Calculated properties

SnSr4Te5 (R-3m) / hybrid DFT (HSE06) / calculated direct band gap: 2.007 eV / directionally averaged hole effective mass (harmonic mean): 1.356 m₀
Cd2CaCs2Se4 (C2/m) / GW (G₀W₀@r2SCAN) / calculated direct band gap: 2.984 eV
La2O2Se (P-3m1), at 2 GPa / hybrid DFT (HSE06) / calculated direct band gap: 3.698 eV
GaAlAg2SSe3 (P1) / DFT (LDA) / calculated direct band gap: 0.827 eV
MgCd3S3Se (P3m1) / hybrid DFT (HSE06) / calculated direct band gap: 2.059 eV
PbCs2I4 (C2/m) / hybrid DFT (HSE06) / calculated direct band gap: 3.359 eV
PdCsBr3 (C2/m), (100) plane strained biaxially by +4.5% / hybrid DFT (HSE06) / calculated direct band gap: 2.614 eV
zirconium germanate (ZrGeO4) (I41md) / M06-SX / calculated direct band gap: 4.437 eV
ordered WS1.25Se0.75 (P3m1), under 0.5 GPa pressure / rVV10 / calculated direct band gap: 0.557 eV
ZnMg5O6 (R32), (0001) plane strained biaxially by +0.5% / WC / calculated direct band gap: 2.654 eV
KCsH2S2 (Pm), (100) plane strained biaxially by +2% / DFT (PBEsol) / calculated direct band gap: 2.881 eV
WMoO6 (R3m), at 8 GPa / revPBE0 / calculated direct band gap: 4.155 eV